Computed values

Q: What does DFT (r2SCAN) give for an O atom (bonded to 1 In and 2 Zn; 3.77 Å from the defect) at an O vacancy (charge 0; the missing O was bonded to 1 In and 2 Ga; nearest metals Ga at 1.5 Å, Ga at 1.7 Å, In at 2.4 Å, In at 3.2 Å and Ga at 3.6 Å) in amorphous InGaZnO4 generated with a cooling rate of 3 K/ps (remark: such values missed their lab check; a learned potential made the glass)?
A: The ¹⁷O NMR quadrupolar coupling parameter C_Q is 1.35 MHz and the η_Q is 0.75.

Q: What does r²SCAN+rVV10 give for a surface Si atom (bonded to Cl and 3 Si; 1.9 Å below the adsorbate-free surface's top heavy atom; one of 2 alike) beside reacted GaEt3 (split into C4H10ClGa (with Cl from the slab, with no bond to the surface) and C2H5 (on Si)) on 2×1-reconstructed Si(100) slab with both atoms of every dimer singly Cl-terminated (surface concentration Γ = 0.85 nm⁻²) (remark: other products may be lower)?
A: The d_Si-Cl is 2.06 Å, the smallest bond length d(Si–Si) is 2.35 Å and the upper end of the Si–Si bond-length range is 2.42 Å.

Task: estimate the HSE06 (partly with r²SCAN force constants) + T-matrix and Boltzmann transport result for interstitial Cu in zinc-blende InAs [F-43m] (charge +1, no free-carrier scattering, 1e20 defects/cm³, 300 K, relaxation-time approximation) (remark: the same calculation in r2SCAN missed its lab check on dopants that give free carriers; the defect's scattering is probably a little low; rough, as an atom is too loosely held to be harmonic).
Answer: phonon frequency f_50 at 50% of the accumulated κ_ph 1.0 THz and phonon mean free path ℓ at which the normalised accumulated κ is 50% 350 nm

Task: estimate the PBEsol ΔSCF on r²SCAN+rVV10 geometries result for a C atom (in C5H5Hf; bonded to H, 2 C and Hf; one of 5 alike) of the adsorbed product of the step O-H* + (O)2Hf(C5H5)(NMe2)* → (O)3Hf(C5H5)* + HNMe2 (earlier: HfCp(NMe2)3 binds at O-H and loses NMe2 as HNMe2, then the grafted group loses NMe2 as HNMe2 to another O-H) on OH-terminated amorphous SiO2 (4.1 OH nm⁻²) (surface concentration Γ = 0.69 nm⁻²) (remark: its lab check passed, but had no case like this; one small patch, and a learned potential made the glass; the surface is metastable, as it has a lower form; the product may have lower forms).
Answer: C 1s XPS peak position on a binding-energy scale zeroed at the adsorbate-free surface's vacuum level and calibrated with one measured line 290.63 eV

Q: What does HSE06 on r²SCAN geometries give for beryllium-doped GaAs (F-43m) with a dopant concentration of 8.1×10²⁰ atoms/cm³ (3.7% of the gallium replaced) (periodically repeated neutral dopants, lattice constants fixed at the undoped r2SCAN values, no SOC) (remark: this method missed its lab check)?
A: The increase in the optical absorption threshold energy is 0.476 eV, the free-hole optical mass m_opt is 0.408 mₑ and the ω_p (unscreened) is 1.66 eV.

Q: What does HSE06 on r²SCAN geometries give for Mo on Si's site at the Si core of the basal 90° Shockley partial in SiC [P63mc] (4H polytype, Burgers vector 1/3⟨1-100⟩, line along ⟨11-20⟩, glide plane (0001), core structure: glide set, with the double-period reconstruction, one defect per 12.3 Å of line) (remark: the same calculation in r2SCAN missed its lab check in Si)?
A: The E_b to the dislocation (q = 0, E_b > 0 attractive) is 1.09 eV and the E_b to the dislocation (q = +1, E_b > 0 attractive) is 1.20 eV.

Q: What does optB88-vdW//rev-vdW-DF2 give for the reaction TiBr4* + Si* → TiBr3* + SiBr* on Si-terminated C54-TiSi2(111) (remark: the same calculation in rev-vdW-DF2 missed its lab check; the surface itself rearranges; the barrier may be too low, as DFT didn't follow the whole path)?
A: The reaction barrier referenced to the separately adsorbed reactants is 0.41 eV.

Q: What does rev-vdW-DF2//r²SCAN+rVV10 give for MoOF4 adsorbed on a full inhibitor layer of acetic acid (bound by AcOH + NH2* → C2H3O2* + NH3; 4.3 per nm²) on amorphous Si3N4, surface groups: 4.3 NH2/nm² + 4.3 NH/nm² (1.16 nm² surface unit cell) (remark: not checked against measurements; one patch of a glass that a learned potential made; the slab has a lower form)?
A: The E_ads of the molecule (negative = bound) is -1.07 eV.

Q: What does RPBE give for C impurity at the fcc-Cu Σ13(510)[001] STGB (areal solute density 1/0.98 nm⁻²) (remark: only its sign in r2SCAN was checked against measurements)?
A: The Rice-Wang change in cleavage work per impurity atom (negative when embrittling), impurity left in place on cleavage is -0.11 eV.

Q: What does transition-state theory on ωB97M(2)//PBE0-D3(BJ) give for the gas-phase reaction GeI4 + H2S → GeI3(SH) + HI (remark: not checked against measurements; the barrier from the reactants' complex may be much higher)?
A: The lg(k′/s⁻¹) at 200 °C and 100 Pa coreactant partial pressure, pseudo-first-order is -12.5, the lg(k′/s⁻¹) at 300 °C and 100 Pa coreactant partial pressure, pseudo-first-order is -9.8 and the lg(k′/s⁻¹) at 400 °C and 100 Pa coreactant partial pressure, pseudo-first-order is -7.8.

Q: What does HSE06 on r²SCAN+rVV10 geometries give for a free-standing ZrO2 slab (parent phase: polar orthorhombic Pca21, orientation: (010), cation layers: 6) (polar axis along c, under -1.5% biaxial strain, clean surfaces) (remark: not checked against measurements)?
A: The specific surface energy (mean of both faces, relative to the equally strained crystal) is 1.81 J/m^2, the relative energy (unstrained monoclinic P21/c bulk taken as zero) is 570.4 meV per cation, the E_rel of the parent bulk at equal strain (ref. unstrained bulk m-phase, P21/c) is 79.7 meV per cation and the size of the vacuum-level shift from one face to the other is 0.00 eV.

Q: What does transition-state theory on rev-vdW-DF2//r²SCAN+rVV10 give for H2O adsorbed on a full inhibitor layer of hexanethiol (bound by HexSH + OH* → C6H13S* + H2O; 4.2 per nm²) on amorphous HfO2 with 6.7 OH per nm² (1.19 nm² cell) (remark: r2SCAN+rVV10 missed its lab check on layers' densities and losses; one patch of a glass that a learned potential made)?
A: The Arrhenius activation energy for molecular desorption (250 °C) is 0.47 eV, the log10 k_des (k_des in s⁻¹) for desorption of the intact molecule at 150 °C is 10.4, the log10 k_des (k_des in s⁻¹) for desorption of the intact molecule at 250 °C is 11.5, the log10 k_des (k_des in s⁻¹) for desorption of the intact molecule at 350 °C is 12.2 and the log10 k_des (k_des in s⁻¹) for desorption of the intact molecule at 450 °C is 12.7.

Q: What does r²SCAN+rVV10 give for a single Cu atom adsorbed on Co(0001) at a biaxial strain of −1.5% (remark: this method missed its lab check on metal adatoms)?
A: The adatom binding energy relative to the free atom (negative = bound) is -3.374 eV.

Task: estimate the rev-vdW-DF2 result for SiFI2 adsorbed on Si-terminated Mo3Si(110).
Answer: minimum bond length from adsorbed-species silicon to surface molybdenum 2.46 Å, shortest adsorbate-surface Si-Si bond length 2.92 Å, minimum bond length from adsorbed-species iodine to surface molybdenum 2.97 Å, F-Si bond length of the adsorbed species 1.62 Å and length of the longest Si-I bond within the adsorbed species 2.68 Å

Task: estimate the r²SCAN+rVV10 result for the band of the symmetric N-H stretch of weakly hydrogen-bonded NH2 bonded to Al (6 modes per cell) at the reacting site before the step N-H* + HfCl4 → N-HfCl3* + HCl on NH2/H-terminated AlN(10-10) (one NH2 on each surface Al, one H on each surface N) (0.9 nm² supercell).
Answer: mean length of the bonds involved in the stretch 1.015 Å, Cartesian force constant of the bonded pair projected onto the bond axis 40.4 eV/Å² and hydrogen-bonding distance r(H···N) 2.23 Å

Task: estimate the r²SCAN+rVV10 result for tetragonal Hf0.5Zr0.5O2 (P42/nmc) with cation sites 6.25% occupied by Sn and O sites 3.12% vacant, uncompensated (σ = 0, single SQS configuration, Hf15Zr15Sn2O62) (remark: this method missed its lab check).
Answer: E − E_Pca2_1 29.1 meV per formula unit

Task: estimate the RPBE on rescaled r²SCAN geometries result for a self-supporting film (orientation (110), thickness 1.81 nm) of MoSi2 (molybdenum disilicide) [No. 139] (slab of 8 atomic layers, ordered H adlayer (5.6 atoms/nm²) on the top surface) (remark: this method missed its lab check on elements' work functions).
Answer: WF (avg. of top and bottom faces) 4.71 eV

Q: What does hybrid DFT (HSE06) give for substitutional N at the O site in amorphous Ga2O3 (O site, d(Ga–O) = 1.85, 1.85, 1.96 Å in the defect-free cell) (remark: a learned potential made the glass; not checked against measurements, and a related check on crystals missed; the RPA puts such levels lower in energy; one site in one model)?
A: The trap depth E_c − E_t (1+/1-) is 1.37 eV.

Q: What does rev-vdW-DF2 give for the conversion of adsorbed CH2CH and adsorbed oxygen into adsorbed CH2C and adsorbed OH on Ru(10-11) (remark: not checked against measurements)?
A: The reaction energy at infinite separation of the adsorbed species is -0.04 eV.

Q: What does r²SCAN + T-matrix and Boltzmann transport give for F_O in α-alumina [No. 167] (F shifted off its lattice site (interstitial-like, adjacent vacancy), net defect charge -1, no phonon scattering by carriers, direction-averaged) (remark: this method missed its lab check on dopants that give free carriers; the defect's scattering is probably a little low)?
A: The threshold defect concentration (10% decrease in lattice thermal conductivity κ_lat, 300 K) is 1.7e+19 per cm³ and the threshold defect concentration (50% decrease in lattice thermal conductivity κ_lat, 300 K) is 2.4e+20 per cm³.

Task: estimate the r²SCAN+rVV10 result for calcium-doped Hf0.5Zr0.5O2 in the polar Pca2_1 phase, Ca on 3.12% of cation sites with compensating V_O on 1.56% of O sites ((001) film, +1% biaxial strain, Zr16Hf15CaO63 SQS cell, homogeneous polarization switching with polar and spacer layers interchanged) (remark: this method missed its lab check; real films switch at far lower fields).
Answer: intrinsic E_c from the steepest slope of the path (forward) 20.6 MV/cm and intrinsic E_c from the steepest slope of the path (backward) 17.7 MV/cm

Task: estimate the transition-state theory on CCSD(T)//PBE0-D3(BJ) result for the gas-phase reaction Hf(NMe2)(OMe)3 → HfH(OMe)3 + MeN=CH2 (remark: not checked against measurements; the saddle lies below the separated products).
Answer: log10 of the high-pressure-limit unimolecular rate constant k∞ in s⁻¹ at 200 °C -7.7, log10 of the high-pressure-limit unimolecular rate constant k∞ in s⁻¹ at 300 °C -4.2 and log10 of the high-pressure-limit unimolecular rate constant k∞ in s⁻¹ at 400 °C -1.7

Q: What does DFT (PBEsol) give for a substitutional vanadium atom in bcc iron [No. 229] (remark: the same calculation in RPBE missed its lab check)?
A: The relaxation volume is 2.1 Å³, the rate of change of formation energy with (110) in-plane biaxial tensile strain is -37 meV/% and the strain coefficient of the formation energy for uniaxial stress along [100], tension positive is -9 meV/%.

Task: estimate the rev-vdW-DF2 result for clean TiN(100) with adsorbed NH3 (coverage 0.86 × 10¹⁴ cm⁻², molecular state) (remark: the same calculation in r2SCAN+rVV10 missed its lab check).
Answer: E_ad (negative values indicate attraction to the surface) -0.86 eV

Q: What does DFT (r2SCAN) give for a Zn atom (bonded to 4 O; 3.90 Å from the defect) at an O vacancy holding one H (charge +1; as H on metal; the missing O was bonded to 1 In and 3 Zn; nearest metals Zn at 2.0 Å, Zn at 2.0 Å, In at 2.4 Å, Zn at 2.4 Å and Zn at 3.2 Å) in amorphous In-Zn oxide (In:Zn = 1:3) (remark: not checked against measurements; a learned potential made the glass; without the cell's charged background, about 0.2 eV higher per unit of positive charge; with the core hole its sign may differ)?
A: The initial-state ΔBE(Zn 1s) vs. the Zn mean in the defect-free film is -0.06 eV and the initial-state ΔBE(Zn 1s) vs. the same atom without the defect is 0.18 eV.

Task: estimate the transition-state theory on HSE06-D3(BJ)//r²SCAN+rVV10 result for the reaction C6H11O* + H* → C6H12O at a full inhibitor layer of 3-hexyne (bound by hexyne + H* → C6H11*; 2.7 per nm²) on amorphous MoO3 with 4.1 × 10¹⁴ OH/cm² (model of Mo native oxide) (1.46 nm² surface unit cell) (remark: r2SCAN+rVV10 missed its lab check on layers' densities and losses; one patch of a glass that a learned potential made; the reference surface relaxed to a lower form).
Answer: Arrhenius activation energy of the forward reaction at 250 °C 1.23 eV, log10(k_f/s⁻¹) at 250 °C 1.0, lg(k_rev/s⁻¹), T = 250 °C 9.5, E_a for desorption of the gaseous product (Arrhenius, 250 °C) 1.54 eV and lg(k_des/s⁻¹) for gaseous product desorption, T = 250 °C 4.0

Q: What does r²SCAN+rVV10 give for clean anatase TiO2(101) with adsorbed C2H6 (coverage 0.86 × 10¹⁴ cm⁻², molecular state)?
A: The adsorption-induced deformation energy of the surface is 0.02 eV, the adsorbate preparation energy is 0.02 eV, the adsorbate-surface interaction energy E_int at the adsorbed geometry is -0.39 eV and the ΔE_c,nl on adsorption (nonlocal dispersion term) is -0.18 eV.

Task: estimate the RPBE result for Ta at the Mo(110)/β-Si3N4(0001) coincidence interface (one solute per 1.05 nm² of interface, lattice-matched at 15:2 surface cells with a 19.5° twist, mismatch strain of 3.6% and 1.5% taken up by Si3N4) (remark: not checked against measurements; an idealized interface, with no sites tried inside the Si3N4).
Answer: E_seg,min (from a bulk Mo substitutional site, negative if bound) -0.34 eV

Task: estimate the LC-ωPBE-D3(BJ)/SMD//B3LYP-D4 result for aqueous Si–O hydrolysis (cluster: SiF3-OSiH3, model for: SiO2, reagent: H2O, assisting species: H3PO4) (explicit solvation by 3 further H2O, 1 mol dm⁻³ etchant, by an associative mechanism) (remark: this method missed its lab check).
Answer: reactant-complex free energy at 25 °C, referenced to the free reactants 19.9 kJ mol⁻¹, G_rel of the 1st TS (forming Si–O bond, 25 °C, zero at separated reactants) 41.3 kJ mol⁻¹, Gibbs free energy of the first intermediate (adduct) relative to the separated reactants at 25 °C 13.0 kJ mol⁻¹, relative Gibbs energy of the adduct INT2 (25 °C, separated reactants as zero) 23.5 kJ mol⁻¹, Gibbs free energy of the third intermediate (adduct) relative to the separated reactants at 25 °C 24.7 kJ mol⁻¹ and relative Gibbs energy of TS4 (Si-O bond breaking, 25 °C, separated reactants set to zero) 50.2 kJ mol⁻¹

Task: estimate the rev-vdW-DF2//r²SCAN+rVV10 result for the etch step *AlCl + *Cl → AlCl2(g) (the Al is an adatom, and takes Cl from the terrace) on NiAl(110) with 4.3 Cl per nm² on its terrace (0.92 nm² cell) (remark: not checked against measurements).
Answer: ΔE to the adsorbed final state, prior to desorption -0.46 eV

Q: What does ωB97X-D3(BJ) give for gaseous SeHMe⁺ (doublet, cation of: hydrido(methyl)selenium)?
A: The Se Hirshfeld charge is 0.62 e, the charge from Hirshfeld population analysis on the lone H bound to the central Se is 0.13 e, the Hirshfeld charge of the methyl ligand is 0.26 e, the Se Hirshfeld spin population is 0.89, the net Hirshfeld spin population at the lone H ligand of the central Se is 0.02 and the Hirshfeld spin population of the methyl group is 0.09.

Task: estimate the DFT (PBEsol) result for a cluster of 6 Ta atoms on the clean β-Mo2N(001) surface (lowest-energy 3D or upright configuration).
Answer: d_min(Ta-Ta) in the cluster 2.56 Å, shortest bond length to surface N 2.03 Å, Q_Bader of the cluster 1.82 e, sum of the Hirshfeld spin moments of the cluster atoms 0.0 μB and cluster/support interaction energy with the isolated cluster kept at its adsorbed geometry (positive for attraction) 21.07 eV